DFT results

compound & system & theory & length of the new Br-Li bond in the product [Å] \\
\hline
(100) LiF surface & ligand transfer F* + TiBr4 → Br* + TiFBr3, which hands Br to a top Li atom (originally bonded to 5 F), 1.18 nm² surface cell & r2SCAN+rVV10 & 2.55 \\